Compound & Symmetry & Theory & Remark & Result \\
\hline
HfZrC & P3m1 & r2SCAN & - & density of states at the Fermi level with spin-orbit coupling 0.55 per eV per atom; cohesive energy E$_{c}$ including the spin-orbit interaction 7.12 eV atom⁻¹ \\
Al$_{2}$Hf$_{6}$Zn & P-62m, hexagonal & r2SCAN & - & mean Bader effective charge Q$_{B}$ of Hf 0.71 e; mean Bader effective charge Q$_{B}$ of Zn -1.74 e; mean Bader effective charge Q$_{B}$ of Al -1.27 e \\
BiPd$_{3}$Sb & C2/m, monoclinic & r2SCAN & - & nearest-neighbour Pd–Sb distance 2.64 Å; nearest-neighbour Pd–Bi distance 2.93 Å \\
Ca6Au5 & Immm & r2SCAN & - & Au 5d orbital occupancy per atom 9.9; mean energy of the filled gold 5d states measured from the Fermi level -4.80 eV \\
AgSc5Te8 & F-43m & r2SCAN+rVV10 & - & volume 31.4 Å^3/atom \\
CrMoO$_{4}$ & Cmmm, orthorhombic & r2SCAN+U & - & Cr 3d orbital occupancy per atom 4.0; Cr 3d-band center vs. VBM (occupied states) -2.85 eV; Mo 4d orbital occupancy per atom 3.5; Mo 4d-band center vs. VBM (occupied states) -4.76 eV; O 2p orbital occupancy per atom 4.9; O 2p-band center vs. VBM (occupied states) -4.12 eV \\
SnTaTi$_{2}$ & P4/mmm, tetragonal & r2SCAN & metallic, and in good metals electrons carry most of the heat & Wiedemann–Franz electronic thermal conductivity at 300 K 25 W/(m·K); ratio of bulk to shear moduli (K/G) 2.13; longitudinal elastic wave velocity (v$_{l}$) 4.99 km s⁻¹; v$_{t}$ 2.68 km s⁻¹; Debye sound velocity v$_{D}$ 3.00 km s⁻¹; characteristic Debye temperature Θ 340 K; theoretical minimum κ$_{L}$ 0.84 W/(m·K) \\
Cl$_{6}$SnU & P-31c, trigonal & r2SCAN+U & - & VBM offset between the two spin channels 0.35 eV; onset of opposite-spin states above the bottom of the conduction band 1.01 eV \\
Cr$_{2}$Si$_{2}$Tm & I4/mmm, tetragonal & r2SCAN & - & real part of the dielectric function at 633 nm 9.5; imaginary relative permittivity (2nk) at 633 nm 28 \\
CaGa$_{2}$Rh$_{2}$ & P4/nmm, tetragonal & r2SCAN & - & absorptive part of the interband relative permittivity at 3 eV 8.4; absorptive part of the interband relative permittivity at 5 eV 4.1 \\
InNaPo$_{2}$ & I4/mcm, tetragonal & r2SCAN+rVV10 & - & E_above_hull 0.0 meV/atom; E$_{coh}$ 2.73 eV atom⁻¹; mass density 7.00 g/cc; formation energy E$_{f}$ calculated with spin–orbit coupling (SOC) -0.494 eV atom⁻¹ \\
CuInZrS3 & P21/m & r2SCAN & - & m$_{e}$* (DOS) 1.3 m_e; conduction-band effective DOS at 300 K 3.8e+19 cm^-3; gap to the next-higher conduction band 0.14 eV; hole effective mass 1.6 m_e; hole DOS effective mass 3.2 m_e; effective DOS N$_{v}$ (T = 300 K) 1.5e+20 cm^-3 \\
AlAu$_{2}$Pd$_{8}$ & C2/m, monoclinic & r2SCAN & - & Drude plasma frequency 4.14 eV; Fermi velocity v$_{F}$ (rms) 3.35 ×10⁵ m/s; product of electrical resistivity ρ and carrier mean free path λ 12.7 ×10⁻¹⁶ Ω m²; ω$_{p}$,min 3.63 eV; plasma frequency along the direction where it is highest 4.67 eV; resistivity × MFP along the best axis 11.7 ×10⁻¹⁶ Ω m² \\
BaCuPtZn & R3m, rhombohedral & r2SCAN & - & absorptive part of the interband relative permittivity at 0.5 eV 82; absorptive part of the interband relative permittivity at 0.75 eV 44; absorptive part of the interband relative permittivity at 1 eV 27; absorptive part of the interband relative permittivity at 1.25 eV 19; absorptive part of the interband relative permittivity at 1.5 eV 11; absorptive part of the interband relative permittivity at 2 eV 10 \\
Ag$_{2}$Mg$_{3}$Y$_{2}$ & C2/m, monoclinic & r2SCAN & - & lightness (L*) 83; colour parameter a* -1; CIELAB b* 6; C* 6 \\
γ′-AlNi$_{3}$ & Pm-3m, cubic & r2SCAN & - & free-carrier plasma energy without interband screening 4.40 eV; lowest-energy plasmon 19.65 eV; plasmonic FOM (−Re ε/Im ε) at 633 nm 0.46; solar absorptivity of the opaque material 34 %; T$_{lum}$ (film thickness 10 nm) 19 %; mean ε2 over 800–2500 nm (interband only, no Drude term) 46 \\